* PbHf2SiO8 (Cmm2, orthorhombic): BEEF-vdW formation energy -2.54 eV per atom
* Al3In (C2/m, monoclinic): HSE12s+SOC calculated band gap 0.00 eV